Computed values

At the DFT (r2SCAN) level, Cu$_{3}$Ag [C2/m] shows a Drude plasma energy ħΩ_p of 8.33 eV, a root-mean-square Fermi velocity of 11.2 ×10⁵ m/s, a figure of merit ρ$_{0λ}$ of 8.13 ×10⁻¹⁶ Ω m², a smallest principal plasma frequency of 8.17 eV, a maximum plasma frequency of 8.41 eV and a figure of merit ρλ along the optimal transport axis of 7.77 ×10⁻¹⁶ Ω m².
According to DFT (r2SCAN), calcium monosilicide [Pnma] has a Drude plasma energy ħΩ_p of 2.20 eV, a root-mean-square Fermi velocity of 3.55 ×10⁵ m/s, a figure of merit ρ$_{0λ}$ of 41.8 ×10⁻¹⁶ Ω m², a smallest principal plasma frequency of 1.63 eV, a maximum plasma frequency of 2.65 eV and a figure of merit ρλ along the optimal transport axis of 27.9 ×10⁻¹⁶ Ω m².
At the DFT (r2SCAN) level, Y2Ni4Ge3Si [P-4m2] shows a Drude plasma energy ħΩ_p of 4.76 eV, a root-mean-square Fermi velocity of 5.07 ×10⁵ m/s, a figure of merit ρ$_{0λ}$ of 11.5 ×10⁻¹⁶ Ω m², a smallest principal plasma frequency of 3.83 eV, a maximum plasma frequency of 5.16 eV and a figure of merit ρλ along the optimal transport axis of 9.69 ×10⁻¹⁶ Ω m².
According to r2SCAN+rVV10, ordered SbTe$_{0.5}$Se$_{2.5}$ [Cmcm] has a Drude plasma energy ħΩ_p of 1.82 eV, a root-mean-square Fermi velocity of 4.89 ×10⁵ m/s, a figure of merit ρ$_{0λ}$ of 85.3 ×10⁻¹⁶ Ω m², a smallest principal plasma frequency of 0.43 eV, a maximum plasma frequency of 3.03 eV and a figure of merit ρλ along the optimal transport axis of 32.9 ×10⁻¹⁶ Ω m².
At the DFT (r2SCAN) level, Hf2Co5ZnB2 [P4/mbm] shows a Drude plasma energy ħΩ_p of 2.46 eV, a root-mean-square Fermi velocity of 3.61 ×10⁵ m/s, a figure of merit ρ$_{0λ}$ of 32.0 ×10⁻¹⁶ Ω m², a smallest principal plasma frequency of 0.92 eV, a maximum plasma frequency of 4.05 eV and a figure of merit ρλ along the optimal transport axis of 12.3 ×10⁻¹⁶ Ω m².
According to DFT (r2SCAN), SrYPd$_{10}$ [Pmmm] has a Drude plasma energy ħΩ_p of 4.14 eV, a root-mean-square Fermi velocity of 3.50 ×10⁵ m/s, a figure of merit ρ$_{0λ}$ of 11.4 ×10⁻¹⁶ Ω m², a smallest principal plasma frequency of 3.19 eV, a maximum plasma frequency of 5.08 eV and a figure of merit ρλ along the optimal transport axis of 7.33 ×10⁻¹⁶ Ω m².
At the DFT (r2SCAN) level, KRhHfS$_{3}$ [P2$_{1}$/m] shows a Drude plasma energy ħΩ_p of 1.92 eV, a root-mean-square Fermi velocity of 3.36 ×10⁵ m/s, a figure of merit ρ$_{0λ}$ of 46.1 ×10⁻¹⁶ Ω m², a smallest principal plasma frequency of 0.24 eV, a maximum plasma frequency of 3.27 eV and a figure of merit ρλ along the optimal transport axis of 16.2 ×10⁻¹⁶ Ω m².
According to DFT (r2SCAN), Ta$_{6}$Mo$_{2}$Rh [C2/m] has a Drude plasma energy ħΩ_p of 4.27 eV, a root-mean-square Fermi velocity of 5.61 ×10⁵ m/s, a figure of merit ρ$_{0λ}$ of 16.2 ×10⁻¹⁶ Ω m², a smallest principal plasma frequency of 3.66 eV, a maximum plasma frequency of 4.94 eV and a figure of merit ρλ along the optimal transport axis of 13.0 ×10⁻¹⁶ Ω m².
At the DFT (r2SCAN) level, La$_{2}$GaSn [Amm2] shows a Drude plasma energy ħΩ_p of 2.55 eV, a root-mean-square Fermi velocity of 4.15 ×10⁵ m/s, a figure of merit ρ$_{0λ}$ of 33.9 ×10⁻¹⁶ Ω m², a smallest principal plasma frequency of 1.76 eV, a maximum plasma frequency of 3.55 eV and a figure of merit ρλ along the optimal transport axis of 17.8 ×10⁻¹⁶ Ω m².
According to DFT (r2SCAN), Mg2Ni5ZnB2 [P4/mbm] has a Drude plasma energy ħΩ_p of 3.94 eV, a root-mean-square Fermi velocity of 3.93 ×10⁵ m/s, a figure of merit ρ$_{0λ}$ of 14.4 ×10⁻¹⁶ Ω m², a smallest principal plasma frequency of 3.28 eV, a maximum plasma frequency of 5.02 eV and a figure of merit ρλ along the optimal transport axis of 9.66 ×10⁻¹⁶ Ω m².
According to r2SCAN+rVV10, InSn2Bi [Fm-3m] has a Drude plasma energy ħΩ_p of 10.00 eV, a root-mean-square Fermi velocity of 13.7 ×10⁵ m/s and a figure of merit ρ$_{0λ}$ of 7.01 ×10⁻¹⁶ Ω m².
At the DFT (r2SCAN) level, Y$_{3}$PdZn$_{3}$Ge$_{2}$ [P-62m] shows a Drude plasma energy ħΩ_p of 2.76 eV, a root-mean-square Fermi velocity of 4.00 ×10⁵ m/s, a figure of merit ρ$_{0λ}$ of 29.0 ×10⁻¹⁶ Ω m², a smallest principal plasma frequency of 2.43 eV, a maximum plasma frequency of 3.31 eV and a figure of merit ρλ along the optimal transport axis of 20.2 ×10⁻¹⁶ Ω m².